Simulation summary

Al6P5N (P31m, trigonal), neutral aluminum-site vacancy (site 3 of 3), 36-atom simulation cell, with respect to the elemental phases by PBEsol -> ΔEf 4.4 eV
orthorhombic silicon diselenide, neutral selenium-site vacancy, biaxially strained by +1.5% in the (100) plane, supercell of 36 atoms, selenium-rich by LDA (remark: doubtful: it includes the strain energy of another functional's geometry) -> ΔEf 2.1 eV
PtCu4 (Immm, orthorhombic), neutral platinum-site vacancy, 35-atom host supercell, Cu-rich regime by LDA (remark: doubtful: it includes the strain energy of another functional's geometry) -> ΔEf 1.9 eV
Mo2SSeTe2 (P3m1), neutral Se vacancy (site 1 of 2), 36-atom cell, from the pure elements by rev-vdW-DF2 -> ΔEf 3.3 eV